With DFT (PBEsol), we obtain for orthorhombic PdCs2Te2 (Immm) an electron effective mass of 0.62 m₀. With rVV10, we obtain for monoclinic Y2H2Te3Se (Pm) an electron effective mass of 0.63 m₀.